Computed values

At the HISS level, H at an interstitial site near the interface between (001)-oriented silicon and its SiO2 overlayer in model 2 (on the a-SiO2 side, 5.3 Å from interface 1, bonds: 1 O at charge +1, 1 Si at charge -1) (remark: one site in one model; a metastable level in HSE06; its depth differs with its charge; the same calculation in HSE06 missed its lab check) shows an ε(0/-1) − E_VBM, Si of 0.74 eV.
According to TASK, a Si DB (Si2O≡Si•) near the Si(001)/nitrided SiO2/HfO2 interface (depth 0.4 Å in the Si, lower (001) face against SiO2, interface 4) (remark: one site in one model; the same calculation in HSE06 failed its lab check) has an ε(0/-1) − E_VBM, Si of 0.84 eV.